Calculated properties

formula	symmetry	case	method	remark	defect formation energy [eV]
In5Al3As8	P222	neutral Al-on-In antisite (site 3 of 4), 32-atom cell, from the pure elements	GGA-PBEsol	-	-0.50
HgAl₂Po₄	#82	neutral Al vacancy defect (site 1 of 2), 35-atom supercell, elemental reference states	GGA-PBEsol	doubtful	1.95
Sr2LaNbN4	Pmn21	neutral N vacancy (site 1 of 3), 32-atom cell, from the pure elements	PET-OMat-S (machine-learned potential)	-	3.15
Mo₂Se₃Te	#160	neutral Se vacancy defect (site 3 of 3), 24-atom supercell, elemental reference states	SOGGA11	doubtful: it includes the strain energy of another functional's geometry	2.67
Cu4Zn8Sn	C2/m	neutral Sn-on-Cu antisite, 26-atom cell, from the pure elements	BEEF-vdW	doubtful: it includes the strain energy of another functional's geometry	2.30
PdNi2Ag3In9	P3m1	neutral Ni vacancy (next to 3 Ag and 8 In), 45-atom cell, from the pure elements	r2SCAN+rVV10	-	0.53
Ta₃W₃Mo	#8	neutral Mo vacancy defect, 28-atom supercell, elemental reference states	PET-OMAD-S (machine-learned potential)	-	3.79
MoIr₃O₈	#148	neutral O vacancy defect (next to 3 Ir), 24-atom supercell, elemental reference states	TM	doubtful: it includes the strain energy of another functional's geometry	3.73
Pb7Se4Te3	Cm	neutral Se-on-Pb antisite (site 2 of 7), 42-atom cell, from the pure elements	r²SCAN	-	2.46
V₃GaN	#63	neutral Ga on the vanadium site (site 2 of 2), 30-atom supercell, elemental reference states	HSE	doubtful: it includes the strain energy of another functional's geometry	2.25
SrLaCoH₆	#216	neutral La vacancy defect, 36-atom supercell, elemental reference states	GGA-PBEsol	-	1.72
AuCu₅Ga₂	#139	neutral Ga on the Cu site (next to 8 Cu and 4 Ga), 32-atom supercell, elemental reference states	optPBE-vdW	doubtful: it includes the strain energy of another functional's geometry	0.26
In5Ga3P6Sb2	Fmm2	neutral Cu interstitial, 32-atom cell, from the pure elements	r²SCAN	doubtful: it includes the strain energy of another functional's geometry	1.85
Mg₁₄InSn	#123	neutral Mg self-interstitial, 32-atom supercell, elemental reference states	AM05	doubtful: it includes the strain energy of another functional's geometry	2.08
Y8GaP3Se4	R-3m	neutral Se-on-P antisite, 32-atom cell, from the pure elements	optB86b-vdW	doubtful: it includes the strain energy of another functional's geometry	-0.26
TaIrSi	#62	neutral Ir vacancy defect, 24-atom supercell, elemental reference states	vdW-DF-C09	doubtful: it includes the strain energy of another functional's geometry	2.83
Pd₇Au₆Sn₃	#123	neutral Sn vacancy defect (next to 4 Au and 8 Pd), 32-atom supercell, elemental reference states	HSE	doubtful: it includes the strain energy of another functional's geometry	2.13
hcp Ru	P63/mmc	neutral H interstitial, 36-atom cell, from the pure elements	SevenNet-l3i5 (machine-learned potential)	-	1.08
V₂NiAu	#123	neutral vanadium on the Ni site, 32-atom supercell, elemental reference states	r²SCAN	doubtful: the cells may be in different spin or electronic states, so their differences needn't come from the stated change	0.37
Y₃Sc₅N₈	#12	neutral Cu at an interstitial site, 32-atom supercell, elemental reference states	r²SCAN	doubtful	4.64
Cs2AgCl	Cmcm	neutral Cs vacancy (7-fold site), 40-atom cell, from the pure elements	GGA-PBEsol	doubtful	1.33
GaAl₅N₄P₂	#8	neutral P vacancy defect (site 2 of 2), 24-atom supercell, elemental reference states	GGA-PBEsol	-	2.38
ScRuGa	#189	neutral Ga vacancy defect (next to 3 Ru and 6 Sc), 27-atom supercell, elemental reference states	HSE	doubtful: it includes the strain energy of another functional's geometry	2.13
Pt6NiZn2	Fmmm	neutral Pt vacancy (next to 1 Ni, 8 Pt and 3 Zn), 27-atom cell, from the pure elements	GGA-PBEsol	-	1.51
Ti₃Cu₄In	#123	neutral Ti vacancy defect (site 1 of 3), 32-atom supercell, elemental reference states	PET-OMat-S (machine-learned potential)	-	1.63
Al₆P₃AsSb₂	#6	neutral As on the Sb site (site 1 of 2), 24-atom supercell, elemental reference states	LDA	doubtful: it includes the strain energy of another functional's geometry	-0.54
CaPd₂SiP	#107	neutral Si vacancy defect, 25-atom supercell, elemental reference states	HSE	doubtful: it includes the strain energy of another functional's geometry	1.74
TaNbC₂	#160	neutral Nb vacancy defect, 28-atom supercell, elemental reference states	optB88-vdW	doubtful: it includes the strain energy of another functional's geometry	5.77
VMnGa	#107	neutral vanadium vacancy defect, 27-atom supercell, elemental reference states	r2SCAN+SOC	-	1.77
HfVSi₂O₇	#5	neutral O vacancy defect (site 2 of 4), 33-atom supercell, elemental reference states	r2SCAN+D3(BJ)-ATM	-	6.15
Y₃Ir₂NiAl₃	#157	neutral Y vacancy defect, 27-atom supercell, elemental reference states	r²SCAN	-	3.86
Y4Ir4Ga	C2/m	neutral Y vacancy (7-fold site), 27-atom cell, from the pure elements	LDA	doubtful: it includes the strain energy of another functional's geometry	4.65